Relaxed structures from a DFT study of these cases:
- the Σ11 (113)[1-10] symmetric tilt grain boundary in fcc Ir; pulled along its normal at 0 K with the lateral lattice held, 22-site bicrystal 2.7 Å across at its narrowest with boundaries 13 Å apart
- a perfect crystal of fcc Ir; pulled normal to (113) at 0 K with the lateral lattice held and no shear, in its smallest cell

They can include metastable forms, forms that only their symmetry keeps from distorting, and reference structures, such as a clean host or a free molecule. Many lattices were held, and may come from another functional. Learned potentials proposed many of the starting structures, and made any amorphous part.

A periodic cell (22 Ir atoms), relaxed in r2SCAN with the lattice held, which leaves a tensile stress of 23.3 GPa along z:
22
Lattice="2.7242 0 0 1.3621 4.5177 0 0 0 28.9135" pbc="T T T"
Ir 2.04 1.197 1.803
Ir 2.042 3.719 3.117
Ir 0.681 1.653 4.213
Ir 3.405 4.116 5.495
Ir 2.044 2.067 6.69
Ir 0.681 0.002 7.891
Ir 3.404 2.455 9.093
Ir 2.043 0.405 10.288
Ir 2.042 2.869 11.569
Ir 0.68 0.803 12.666
Ir 3.405 3.324 13.979
Ir 2.042 3.321 16.26
Ir 2.04 0.8 17.574
Ir 3.402 2.866 18.669
Ir 0.679 0.402 19.951
Ir 2.039 2.452 21.146
Ir 3.403 4.516 22.347
Ir 0.679 2.062 23.55
Ir 2.04 4.112 24.744
Ir 2.041 1.648 26.025
Ir 3.403 3.713 27.122
Ir 0.677 1.193 28.435

A periodic cell (22 Ir atoms), relaxed in r2SCAN with the lattice held, which leaves a tensile stress of 31.1 GPa along z:
22
Lattice="2.7242 0 0 1.3621 4.5177 0 0 0 29.6879" pbc="T T T"
Ir 2.038 1.172 1.849
Ir 2.04 3.71 3.256
Ir 0.679 1.635 4.316
Ir 3.401 4.107 5.66
Ir 2.04 2.06 6.88
Ir 2.039 4.511 8.097
Ir 3.401 2.444 9.316
Ir 2.04 0.396 10.535
Ir 2.038 2.868 11.877
Ir 0.679 0.792 12.939
Ir 3.404 3.333 14.346
Ir 2.041 3.335 16.693
Ir 2.04 0.797 18.1
Ir 3.4 2.872 19.16
Ir 0.677 0.399 20.504
Ir 2.039 2.447 21.723
Ir 3.402 4.514 22.941
Ir 0.678 2.063 24.159
Ir 2.039 4.111 25.378
Ir 2.041 1.639 26.721
Ir 3.401 3.715 27.783
Ir 0.676 1.174 29.19

A periodic cell (22 Ir atoms), relaxed in r2SCAN with the lattice held, which leaves a tensile stress of 36.6 GPa along z:
22
Lattice="2.7242 0 0 1.3621 4.5177 0 0 0 30.4624" pbc="T T T"
Ir 2.041 1.126 1.901
Ir 2.042 3.702 3.405
Ir 0.681 1.617 4.417
Ir 3.405 4.101 5.831
Ir 2.044 2.062 7.093
Ir 2.044 4.508 8.311
Ir 3.406 2.436 9.533
Ir 2.044 0.397 10.793
Ir 2.042 2.879 12.203
Ir 0.682 0.794 13.218
Ir 3.406 3.373 14.723
Ir 2.043 3.374 17.133
Ir 2.042 0.799 18.636
Ir 3.403 2.884 19.648
Ir 0.679 0.4 21.063
Ir 2.04 2.439 22.324
Ir 3.402 4.511 23.542
Ir 0.678 2.064 24.764
Ir 2.039 4.104 26.023
Ir 2.041 1.621 27.433
Ir 3.401 3.706 28.449
Ir 0.676 1.127 29.952

A periodic cell (22 Ir atoms), relaxed in r2SCAN with the lattice held, which leaves a tensile stress of 39.2 GPa along z:
22
Lattice="2.7242 0 0 1.3621 4.5177 0 0 0 31.2369" pbc="T T T"
Ir 2.039 1.022 1.929
Ir 2.037 3.661 3.538
Ir 0.675 1.568 4.474
Ir 3.399 4.069 5.983
Ir 2.036 2.06 7.323
Ir 2.035 4.497 8.518
Ir 3.398 2.417 9.72
Ir 2.037 0.409 11.059
Ir 2.034 2.907 12.561
Ir 0.674 0.811 13.498
Ir 3.401 3.483 15.125
Ir 2.042 3.486 17.552
Ir 2.043 0.835 19.165
Ir 3.405 2.93 20.113
Ir 0.681 0.435 21.603
Ir 2.044 2.448 22.934
Ir 2.045 0.009 24.138
Ir 0.682 2.089 25.336
Ir 2.043 4.099 26.671
Ir 2.045 1.601 28.172
Ir 3.406 3.696 29.112
Ir 0.68 1.029 30.733

A periodic cell (22 Ir atoms), relaxed in r2SCAN with the lattice held, which leaves a tensile stress of 30.6 GPa along z:
22
Lattice="2.7242 0 0 1.3621 4.5177 0 0 0 32.0114" pbc="T T T"
Ir 3.554 3.819 1.964
Ir 2.084 3.814 4.275
Ir 0.721 1.845 5.698
Ir 3.446 4.287 6.735
Ir 2.075 2.252 8.092
Ir 0.712 0.2 9.367
Ir 3.433 2.644 10.483
Ir 2.067 0.59 11.75
Ir 2.059 3.071 13.127
Ir 0.696 1 14.143
Ir 3.411 3.52 15.569
Ir 2.036 3.519 17.907
Ir 2.027 0.999 19.334
Ir 3.389 3.07 20.348
Ir 0.658 0.589 21.726
Ir 2.016 2.644 22.994
Ir 2.013 0.2 24.109
Ir 3.374 2.253 25.384
Ir 2.004 4.288 26.742
Ir 2.005 1.845 27.779
Ir 3.367 3.814 29.203
Ir 1.896 3.809 31.514

A periodic cell (22 Ir atoms), relaxed in PBEsol with the lattice held, which leaves a tensile stress of 28.9 GPa along z:
22
Lattice="2.7109 0 0 1.3555 4.4956 0 0 0 30.3135" pbc="T T T"
Ir 2.015 0.936 1.764
Ir 2.015 3.292 3.148
Ir 0.659 1.219 4.192
Ir 3.37 3.652 5.514
Ir 2.015 1.575 6.753
Ir 2.014 3.988 7.896
Ir 0.659 1.912 9.133
Ir 3.37 4.346 10.446
Ir 2.014 2.27 11.509
Ir 0.658 0.161 12.863
Ir 3.374 4.254 15.166
Ir 2.014 3.873 17.449
Ir 2.014 1.217 18.837
Ir 3.369 3.268 19.908
Ir 0.659 0.784 21.212
Ir 2.013 2.797 22.413
Ir 2.013 0.332 23.621
Ir 3.369 2.364 24.826
Ir 2.013 4.378 26.026
Ir 2.014 1.896 27.334
Ir 3.368 3.945 28.394
Ir 0.658 1.299 29.798
